{"formula": "GaAl3Bi4O12", "sg": "P-1", "xc": "LDA", "CBM effective mass [m0]": 0.73}
{"formula": "SbGaO2S", "sg": "P4mm", "xc": "vdW-DF2", "CBM effective mass [m0]": 0.37}
{"formula": "Sn2GeSiO8", "sg": "C2/m", "xc": "BEEF-vdW", "CBM effective mass [m0]": 0.21}
{"formula": "Ga5P3Sb2", "sg": "I-4m2", "xc": "PBEsol", "remark": "doubtful: the gap is so narrow that the bands may be inverted", "CBM effective mass [m0]": 0.05}
{"formula": "Hg2AuBSe2S2", "sg": "Pmn21", "xc": "HSE06", "CBM effective mass [m0]": 0.18}
{"formula": "Zr2TiS3Se3", "sg": "P3m1", "xc": "r²SCAN+D3(BJ)", "remark": "doubtful", "CBM effective mass [m0]": 0.93}
{"formula": "AlGa4P2As3", "sg": "R3m", "xc": "r2SCAN", "CBM effective mass [m0]": 0.12}
{"formula": "Al2Ag2STe2Se", "sg": "C2", "xc": "PBEsol", "CBM effective mass [m0]": 0.15}